crystal  system  method  remark  result
gaseous TiOCl2  name: dichlorooxotitanium  ωB97M-V//ωB97X-D3(BJ)  -  change in the cation's energy on relaxing from the neutral's geometry -0.72 eV; change in the anion's energy on relaxing from the neutral's geometry -0.31 eV
gaseous ReO2(OH)  name: hydroxodioxorhenium  ωB97M-V//ωB97X-D3(BJ)  -  change in the cation's energy on relaxing from the neutral's geometry -0.15 eV; change in the anion's energy on relaxing from the neutral's geometry -0.60 eV
gaseous PH2(OiPr)  name: isopropoxyphosphine  ωB97M-V//ωB97X-D3(BJ)  -  change in the cation's energy on relaxing from the neutral's geometry -1.13 eV
gaseous MoO(Me-amd)  name: (N,N'-dimethylacetamidinato)oxomolybdenum  ωB97M-V//ωB97X-D3(BJ)  -  change in the cation's energy on relaxing from the neutral's geometry -0.39 eV
gaseous ScI2  name: scandium diiodide  ωB97M-V//ωB97X-D3(BJ)  -  change in the cation's energy on relaxing from the neutral's geometry -0.38 eV
gaseous GaCl2(NH2)  name: amidodichlorogallium  ωB97M-V//ωB97X-D3(BJ)  -  change in the cation's energy on relaxing from the neutral's geometry -0.57 eV
gaseous Mo(CNMe)  name: (methyl isocyanide)molybdenum  ωB97M-V//ωB97X-D3(BJ)  a ground state's spin is unsure  change in the cation's energy on relaxing from the neutral's geometry -1.22 eV
gaseous XeF3  name: xenon trifluoride  ωB97M-V//ωB97X-D3(BJ)  spin-contaminated  change in the cation's energy on relaxing from the neutral's geometry -1.67 eV
gaseous Si(vinyl)F3  name: trifluoro(vinyl)silane  ωB97M-V//ωB97X-D3(BJ)  -  change in the cation's energy on relaxing from the neutral's geometry -0.67 eV
gaseous SiClBr2  name: dibromochlorosilyl radical  ωB97M-V//ωB97X-D3(BJ)  -  change in the cation's energy on relaxing from the neutral's geometry -1.18 eV; change in the anion's energy on relaxing from the neutral's geometry -0.98 eV
gaseous MoCp2(OMe)  name: bis(cyclopentadienyl)(methoxo)molybdenum  ωB97M-V//ωB97X-D3(BJ)  -  change in the cation's energy on relaxing from the neutral's geometry -0.70 eV; change in the anion's energy on relaxing from the neutral's geometry -0.26 eV
gaseous GeO2  name: germanium dioxide  ωB97M-V//ωB97X-D3(BJ)  -  change in the cation's energy on relaxing from the neutral's geometry -0.16 eV; change in the anion's energy on relaxing from the neutral's geometry -0.94 eV
gaseous AlH(OEt)  name: ethoxohydridoaluminium  ωB97M-V//ωB97X-D3(BJ)  -  change in the cation's energy on relaxing from the neutral's geometry -0.95 eV; change in the anion's energy on relaxing from the neutral's geometry -0.37 eV
gaseous TiHCl3  name: trichlorohydridotitanium  ωB97M-V//ωB97X-D3(BJ)  -  change in the cation's energy on relaxing from the neutral's geometry (the cation is rearranged) -3.05 eV; change in the anion's energy on relaxing from the neutral's geometry -0.52 eV
gaseous Rh(Me-amd)  name: (N,N'-dimethylacetamidinato)rhodium  ωB97M-V//ωB97X-D3(BJ)  a ground state's spin is unsure  change in the cation's energy on relaxing from the neutral's geometry -0.18 eV
gaseous AlF3(SMe2)  name: (dimethyl sulfide)trifluoroaluminium  ωB97M-V//ωB97X-D3(BJ)  -  change in the cation's energy on relaxing from the neutral's geometry (the cation is in loosely held pieces) -1.42 eV